DFT results

crystal, system, theory, remark, result
H interstitial in amorphous In-Ga-Sn-Zn-O with atomic ratio In:Ga:Sn:Zn = 2:1:1:2, "145-atom sample no. 5, Fermi level at the conduction band minimum, against ½H2", HISS, a learned potential made the glass; not checked against measurements, "formation energy of the energetically most favourable site, charge +1 -1.28 eV; ΔEf(q = -1) at the lowest-energy site, with q = -1 limited to the hydride 0.39 eV; formation energy of a hydroxyl with two nearby trapped electrons at the most stable site in charge state -1 -0.67 eV"
interstitial H in amorphous Ga-Zn oxide (Ga:Zn = 2:1), "168-atom sample no. 2, Fermi level at the conduction band minimum, against ½H2", HISS, a learned potential made the glass; not checked against measurements, "formation energy of the energetically most favourable site, charge +1 -0.20 eV; ΔEf(q = -1) at the lowest-energy site, with q = -1 limited to the hydride -0.14 eV"